{"formula": "phenacite-type germanium nitride", "xc": "r²SCAN", "ΔEf [eV/atom]": -0.1, "experiment": "Ge3N4 (phase not stated): formation enthalpy -61.9 kJ/mol (298 K)"}
{"formula": "Ti3N", "sg": "P6_322", "xc": "r²SCAN", "net magnetic moment μ [μB/atom]": 0.0}
{"formula": "Zn6PtO8", "sg": "C2/m", "xc": "HSE06", "calculated electronic band gap [eV]": 2.7}
{"formula": "BiTi6S13Cl", "sg": "R3", "xc": "HSE06+D3", "calculated electronic band gap [eV]": 1.5}
{"formula": "Pd30Zn4As", "sg": "Pmmm", "xc": "r²SCAN", "bulk modulus K [GPa]": 176}
{"formula": "NaBiTeSe", "sg": "R3m", "xc": "r²SCAN+rVV10", "volumetric mass density [g cm⁻³]": 6.22, "energy relative to competing phases [meV per atom]": 6, "cohesive energy (E_coh) [eV/atom]": 2.97}
{"formula": "SrTi3O7", "sg": "P2_1/m", "xc": "r²SCAN", "modulus of elasticity in shear [GPa]": 42, "Young's modulus E [GPa]": 108}
{"formula": "Tb2Ir3Si", "sg": "P6_3/mmc", "xc": "r²SCAN", "remark": "4f moments left out", "net magnetic moment μ [μB/atom]": 0.0}
{"formula": "Li3DyAs2(0001) slab", "sg": "P-3m1", "xc": "r²SCAN", "remark": "4f levels left out", "ionization potential (IP) [eV]": 3.0}
{"formula": "SbTe5", "sg": "C2", "xc": "r²SCAN+D4", "modulus of elasticity in shear [GPa]": 10, "Young's modulus E [GPa]": 25}
{"formula": "AgCu2TaS4", "sg": "P-42m", "xc": "r²SCAN", "bulk modulus K [GPa]": 35}
{"formula": "MnPt4", "sg": "P2/m", "xc": "r²SCAN", "average volume per atom [Å3/atom]": 15}